half-Heusler HoNiBi was studied in r²SCAN shifted to the HSE06 gap, where its direct absorption coefficient at 589 nm equals 50 per μm and its ideal solar cell efficiency η (thickness L = 0.5 μm, direct absorption) equals 2.7 %.